compound	symmetry	method	result
UCd intermetallic	P4/mmm	optB88-vdW	DOS within ~0.2 eV of E_F 1.782 states/eV per atom; average v_F 2.516 10⁵ m/s; spin polarization near the Fermi level 28.91 %; largest local spin magnetic moment μ_spin 1.477 Bohr magnetons
hafnium titanium nitride Hf2Ti2N	Cmmm	LDA (VWN)	DOS within ~0.2 eV of E_F 0.759 states/eV per atom